Simulation summary

formula, symmetry, system, theory, lattice constant a [angstrom], b [angstrom], lattice parameter c [angstrom], volumetric mass density [g/cm^3], nearest-neighbor distance averaged over all atoms [angstrom], distance from hydrogen to the closest atom in its first coordination shell [angstrom]
C6H3Cl3, No. 15, (001)-plane biaxial strain: -2.4%, HSE06+D3, 9.338, 11.03, 7.310, 1.683, 1.315, 1.081